Simulation summary

1. amorphous indium gallium zinc oxide with an atomic ratio of In:Ga:Zn = 4:2:3, O atom (bonded to 2 In and 1 Ga; 3.71 Å from the defect) at an O vacancy (charge 0; the missing O was bonded to 1 In, 1 Ga and 2 Zn; nearest metals Ga at 1.5 Å, Zn at 1.7 Å, Zn at 2.1 Å, In at 2.4 Å and Zn at 3.4 Å): r2SCAN (remark: such values missed their lab check; a learned potential made the glass) quadrupole coupling C_Q of ¹⁷O -3.73 MHz, field-gradient asymmetry η 0.66
2. amorphous gallium zinc oxide with an atomic Ga:Zn ratio of 1:2, O atom (bonded to 4 Zn at 1.88 to 2.06 Å), quenched sample no. 5, free of defects: r2SCAN (remark: such values missed their lab check; a learned potential made the glass; the sign means little, as η is near 1) quadrupole coupling C_Q of ¹⁷O -1.00 MHz, field-gradient asymmetry η 0.91
3. amorphous indium gallium zinc oxide with an atomic ratio of In:Ga:Zn = 1:4:1, O atom (bonded to 2 Ga; 2.99 Å from the defect) at an O vacancy (charge +2; the missing O was bonded to 2 Ga and 1 Zn; nearest metals Ga at 2.1 Å, Ga at 2.4 Å, Ga at 2.8 Å, Ga at 3.0 Å and Zn at 3.2 Å): LAK on r2SCAN geometries (remark: such values missed their lab check; a learned potential made the glass; the sign means little, as η is near 1) quadrupole coupling C_Q of ¹⁷O 4.47 MHz
4. amorphous indium gallium oxide with an atomic In:Ga ratio of 2:1, O atom (bonded to 4 In at 2.12 to 2.27 Å), quenched sample no. 8, free of defects: HSE06 on r2SCAN geometries (remark: such values missed their lab check; a learned potential made the glass) quadrupole coupling C_Q of ¹⁷O 3.97 MHz
5. amorphous indium gallium oxide with an atomic In:Ga ratio of 1:5, O atom (bonded to 3 Ga; 2.92 Å from the defect) at an O vacancy holding one H (charge +1; as H on metal; the missing O was bonded to 3 Ga; nearest metals Ga at 1.7 Å, Ga at 2.1 Å, Ga at 2.2 Å, Ga at 3.4 Å and Ga at 3.6 Å): r2SCAN (remark: such values missed their lab check; a learned potential made the glass; the structure isn't a minimum in HSE06) quadrupole coupling C_Q of ¹⁷O 6.22 MHz, field-gradient asymmetry η 0.64
6. amorphous indium gallium zinc oxide with an atomic ratio of In:Ga:Zn = 2:3:1, O atom (bonded to 1 In and 2 Ga; 2.92 Å from the defect) at an O vacancy holding two H (charge +2; as one H on metal and a hydroxyl; the missing O was bonded to 1 In and 2 Ga; nearest metals Ga at 1.8 Å, In at 2.2 Å, Ga at 2.5 Å, Ga at 3.4 Å and Ga at 3.8 Å): LAK on r2SCAN geometries (remark: such values missed their lab check; a learned potential made the glass) quadrupole coupling C_Q of ¹⁷O 5.57 MHz
7. amorphous indium gallium zinc oxide with an atomic ratio of In:Ga:Zn = 1:2:1, O atom (bonded to 1 In, 2 Ga and 1 Zn; 3.19 Å from the defect) at an O vacancy with one H 3.9 Å away (charge -1; as H on metal; the missing O was bonded to 1 In, 2 Ga and 1 Zn; the metals nearest to the vacant site are Ga at 1.8 Å, In at 2.0 Å, In at 2.2 Å, Zn at 2.5 Å and In at 3.2 Å): HSE06 on r2SCAN geometries (remark: such values missed their lab check; a learned potential made the glass; the structure isn't a minimum in HSE06; metals trap two of the electrons, and in HSE06 such forms are almost never as stable as charge +1) quadrupole coupling C_Q of ¹⁷O 2.20 MHz
8. amorphous indium zinc oxide with an atomic In:Zn ratio of 1:3, O atom (bonded to 1 In and 3 Zn at 1.96 to 2.22 Å), quenched sample no. 5, free of defects: r2SCAN (remark: such values missed their lab check; a learned potential made the glass; the sign means little, as η is near 1) quadrupole coupling C_Q of ¹⁷O -1.80 MHz, field-gradient asymmetry η 0.97